First-principles data

Mg4HfTa3O10 in P-1, no spin | r2SCAN | theoretical density: 7.81 g/cc | cohesive energy per atom: 6.50 eV atom⁻¹
Mn5OsIrGa in Pmm2 | r2SCAN | theoretical density: 10.88 g/cc | decomposition energy (negative if stable): 2 meV/atom | cohesive energy per atom: 4.55 eV atom⁻¹ | density of states at the Fermi energy: 0.40 per eV per atom
wurtzite GaN in P63mc | r2SCAN+rVV10 | theoretical density: 6.15 g/cc | decomposition energy (negative if stable): -690 meV/atom | cohesive energy per atom: 4.63 eV atom⁻¹; vs observed: density = 6.15 g/cm³ (wurtzite), cohesive energy = 206 kcal/mol
ZnGaSe2 in Pm | r2SCAN+rVV10 | theoretical density: 5.13 g/cc | decomposition energy (negative if stable): 53 meV/atom | cohesive energy per atom: 3.23 eV atom⁻¹
Pt3Ga2As in Pnma | r2SCAN | theoretical density: 13.58 g/cc | decomposition energy (negative if stable): 44 meV/atom | cohesive energy per atom: 4.87 eV atom⁻¹ | density of states at the Fermi energy: 0.27 per eV per atom
Ca4P2Te in I-42d | r2SCAN | theoretical density: 3.22 g/cc | decomposition energy (negative if stable): 8 meV/atom | cohesive energy per atom: 3.98 eV atom⁻¹
LiCaP in P4/nmm | LAK | theoretical density: 2.25 g/cc | decomposition energy (negative if stable): 15 meV/atom
CoAlCrBSe6 in P3 | r2SCAN+rVV10 | theoretical density: 5.11 g/cc | decomposition energy (negative if stable): 68 meV/atom | cohesive energy per atom: 4.06 eV atom⁻¹ | density of states at the Fermi energy: 0.19 per eV per atom